First-principles data

| compound | system | theory | remark | result |
|---|---|---|---|---|
| hydroxylated α-cristobalite SiO2(101) (single silanols, 4.9 OH/nm²) | Si atom (in C2H7Si; bonded to H and 2 C, and to O of the surface) of the adsorbed product of the step O-SiMe2(NMe2)* → O-SiHMe2* + MeN=CH2 (earlier: SiMe2(NMe2)2 binds at O-H and loses NMe2 as HNMe2), coverage 0.61 per nm² | r2SCAN ΔSCF on r2SCAN+rVV10 geometries | its lab check passed, but had no case like this; the product may have lower forms | BE(Si 2p3/2) relative to E_vac of the surface prior to adsorption (single-line experimental calibration) 106.79 eV; Si 2p3/2 binding energy shift relative to the substrate peak -1.85 eV; initial-state term of ΔEB(Si 2p3/2) relative to the substrate line -1.70 eV; final-state component of the Si 2p3/2 CLS (referenced to the substrate line) -0.15 eV |
| (10-10)-oriented β-Si3N4 with surface concentrations of 4.5 × 10¹⁴ NH2/cm² and 4.5 × 10¹⁴ NH/cm² | surface Si atom (bonded to 4 N; 2.9 Å below the surface's top heavy atom; one of 6 alike) | r2SCAN ΔSCF on r2SCAN+rVV10 geometries | its lab check passed, but had no case like this | Si 2p3/2 CEBE (vs. vacuum, calibrated to one measured line) 105.57 eV |